First-principles data

According to r2SCAN meta-GGA, gamma′-AlCu3 (T = 300 K) (remark: metallic, and in good metals electrons carry most of the heat; the lattice part leaves out scattering by electrons, so may be too high) has an electronic thermal conductivity by Wiedemann Franz at 300 K of 170 W/(m K), a lattice thermal conductivity (a) of 7.1 W/(m K), a lattice thermal conductivity (b) of 7.4 W/(m K) and a lattice thermal conductivity (c) of 6.4 W/(m K).
According to r2SCAN meta-GGA, Ni2In3 (P-3m1) (at 300 K) (remark: metallic, and in good metals electrons carry most of the heat; the lattice part leaves out scattering by electrons, so may be too high) has an electronic thermal conductivity by Wiedemann Franz at 300 K of 100 W/(m K), a lattice thermal conductivity of 3.3 W/(m K), an isotopically pure lattice thermal conductivity of 3.3 W/(m K), a lattice thermal conductivity in 100 nm grains of 2.5 W/(m K), a lattice thermal diffusivity of 1.5 mm²/s, an isochoric heat capacity of 2.26 MJ/(m³ K) and a heat capacity weighted anharmonic linewidth percent of frequency of 2.6.